- zircon-type HfSiO<sub>4</sub>, O vacancy next to a La atom occupying a Hf lattice site, charge +2, spin 1/2, about C1 symmetry, nucleus: Hf with 8 O at 2.04 to 2.29 Å, 2.1 Å from the atom with the most spin: r2SCAN on HSE06 geometries (remark: the defect's images may have set the spin's place; the isotropic part lacks core polarization) isotropic hyperfine coupling constant of ¹⁷⁷Hf -16.1 MHz, ¹⁷⁷Hf anisotropic hyperfine parameter b (A∥ = a + 2b) -0.55 MHz
- ZrHfO<sub>4</sub> in Pc, monoclinic, W atom occupying a Hf lattice site next to a Si atom occupying a Hf lattice site, polar orthorhombic phase, Hf and Zr in alternate (001) planes, charge -1, spin 3/2, about C1 symmetry, nucleus: Hf with 7 O at 2.04 to 2.31 Å, 3.44 Å from the atom with the most spin: DD-PBE0 on HSE06 geometries (remark: hardly checked against measurements for such a metal; the isotropic part lacks core polarization) isotropic hyperfine coupling constant of ¹⁷⁷Hf 5.09 MHz, ¹⁷⁷Hf anisotropic hyperfine parameter b (A∥ = a + 2b) 0.21 MHz
- monoclinic HfO<sub>2</sub>, W atom occupying a Hf lattice site next to a Ba atom occupying a Hf lattice site, charge -2, spin 1, about C1 symmetry, nucleus: Hf with 7 O at 2.05 to 2.25 Å, 3.46 Å from the atom with the most spin: HSE06 (remark: hardly checked against measurements for such a metal; the isotropic part lacks core polarization) isotropic hyperfine coupling constant of ¹⁷⁷Hf 5.22 MHz, ¹⁷⁷Hf anisotropic hyperfine parameter b (A∥ = a + 2b) 0.22 MHz
- alpha-Al<sub>2</sub>O<sub>3</sub>, Hf atom occupying an Al lattice site next to a Ga atom occupying an Al lattice site, charge 0, spin 1/2, about C3 symmetry, nucleus: Hf with 6 O at 2.04 to 2.09 Å, part of the defect, 2.67 Å from the atom with the most spin: HSE06 (remark: hardly checked against measurements for such a metal; this charge is never the stable one; the orbital term is left out, and may be large; the isotropic part lacks core polarization) isotropic hyperfine coupling constant of ¹⁷⁷Hf 37.0 MHz, ¹⁷⁷Hf anisotropic hyperfine parameter b (A∥ = a + 2b) 5.90 MHz